Computed values

When a Ge_La center in hexagonal La2O3 (q = -2, S = 1/2, approximately C1 symmetry) is calculated with DD-PBE0 on HSE06 geometries (remark: this charge is never the stable one), the total spin population on the Ge atoms is 0.49 electrons, the total spin population on the La atoms is 0.16 electrons and the total spin population on the O atoms is 0.35 electrons.